Simulation summary

formula  system  method  remark  Fermi level, counted upwards from the conduction band minimum, at which the ion takes two electrons and parts into a neutral O vacancy and a distant ion (charge +1) [eV]
substitutional Cl at the O site in amorphous InGaZnO4 quenched at 270 K/ps  parent site O, CN = 3: Ga (1.82 Å), In (2.14 Å), In (2.32 Å)  r²SCAN  a learned potential made the glass; not checked against measurements; one site in one model; includes a lasting rearrangement of the glass  0.58